DFT results

[ΔSCF with r2SCAN] C_B(0,0) C_B(1,0) C_B(2,0) C_N(-1,-1) C_N(0,0) C_N(1,-1) defect in hBN under (−1, −1)% strain: triplet energy relative to the ground state = 1.28 eV